- MoPt2Al (space group #123): EAM (force field) volume 15 Å³/atom
- Ba3SiSeS3O (space group R3m): DFT-PBEsol volume 28 Å³/atom
- MgAu2SnSe3Te (space group #8): hybrid DFT (HSE06) volume 29 Å³/atom
- ReMoB2 (space group #38): hybrid DFT (HSE06) volume 10 Å³/atom